Computed values

At the r²SCAN+rVV10 level, CsAgPu₂S₄ in Cmcm shows an average Bader charge of Cs of 0.79 e, an average Bader charge of Ag of 0.29 e, an average Bader charge of Pu of 1.81 e and an average Bader charge of S of -1.18 e.
At the r2SCAN level, Mn₂Pd₈Pt in C2/m shows an average Bader charge of Mn of 0.91 e, an average Bader charge of Pd of -0.20 e and an average Bader charge of Pt of -0.25 e.
According to r²SCAN+rVV10, Cs₂SrHgCl₆ in Fm-3m has an average Bader charge of Cs of 0.89 e, an average Bader charge of Sr of 1.60 e, an average Bader charge of Hg of 1.00 e and an average Bader charge of Cl of -0.73 e.
According to r2SCAN, YNp₅P₆ in C2/m has an average Bader charge of Y of 1.83 e, an average Bader charge of Np of 1.63 e and an average Bader charge of P of -1.66 e.
At the r2SCAN level, Sc₂(TeO₃)₃ in Pnma shows an average Bader charge of Sc of 2.15 e, an average Bader charge of Te of 2.42 e and an average Bader charge of O of -1.29 e.
According to r²SCAN+rVV10, SrPtSb-type BaPtAs has an average Bader charge of Ba of 1.33 e, an average Bader charge of Pt of -0.85 e and an average Bader charge of As of -0.49 e.
According to r2SCAN, CaSe₂O₅ in Pbcn has an average Bader charge of Ca of 1.66 e, an average Bader charge of Se of 2.08 e and an average Bader charge of O of -1.16 e.
According to r2SCAN, Mg5ZnIn2 in P63/mmc has an average Bader charge of Mg of 1.38 e, an average Bader charge of Zn of -2.21 e and an average Bader charge of In of -2.35 e.
According to r2SCAN, LaAuAl6 in P4/mmm has an average Bader charge of La of 1.38 e, an average Bader charge of Au of -3.60 e and an average Bader charge of Al of 0.47 e.
According to r2SCAN, Ir₂Ga in C2/m has an average Bader charge of Ir of -0.40 e and an average Bader charge of Ga of 0.80 e.
According to r2SCAN, HfV2Fe9 in R-3m has an average Bader charge of Hf of 1.62 e, an average Bader charge of V of 0.88 e and an average Bader charge of Fe of -0.38 e.
At the r2SCAN level, CoNi in R-3m shows an average Bader charge of Co of 0.10 e and an average Bader charge of Ni of -0.10 e.